MgFeF6 [R-3] by DFT-PBEsol (remark: doubtful: the average over energy may be far from the value at the Fermi level itself, and can even change the other way) -> density of electronic states g(E) within roughly 0.2 eV on either side of the Fermi level 0.572 states/eV per atom
3R-TaS2 [R3m], -1% biaxial strain in the (0001) plane by HSE06+D3(BJ) -> density of electronic states g(E) within roughly 0.2 eV on either side of the Fermi level 0.573 states/eV per atom, mean Fermi speed 3.556 10⁵ m/s, strain-induced change in total energy 3.536 meV per atom, direction-averaged in-plane stress σ_ip (positive for tension) -3.163 GPa
TaNbMoNi [F-43m] by WC -> density of electronic states g(E) within roughly 0.2 eV on either side of the Fermi level 1.130 states/eV per atom, mean Fermi speed 3.142 10⁵ m/s
CrB-type VB, uniaxial strain ε = -0.8% along [010] by DFT-r2SCAN -> density of electronic states g(E) within roughly 0.2 eV on either side of the Fermi level 0.285 states/eV per atom, mean Fermi speed 4.124 10⁵ m/s, strain-induced change in total energy 1.191 meV per atom, uniaxial tensile stress (negative in compression) -5.324 GPa
Y2Fe2CSi2 [C2/m], at 4.5 GPa by DFT-r2SCAN -> density of electronic states g(E) within roughly 0.2 eV on either side of the Fermi level 0.425 states/eV per atom
Ni4GeSi [P4mm] by DFT-HSE06 -> density of electronic states g(E) within roughly 0.2 eV on either side of the Fermi level 0.130 states/eV per atom
Mo2Nb2CN3 [Pmm2] by DFT-HSE06 -> density of electronic states g(E) within roughly 0.2 eV on either side of the Fermi level 0.219 states/eV per atom
PtTe5 [Cmmm], at a pressure of 1.5 GPa by DFT-HSE06 -> density of electronic states g(E) within roughly 0.2 eV on either side of the Fermi level 0.240 states/eV per atom